First-principles data

r2SCAN+rVV10 run on monoclinic Sn3Se4(100) [C2/m, #12], terminated by half a layer of Sn, with 2 Se beneath finished: tensile surface stress averaged over directions = 0.6 N/m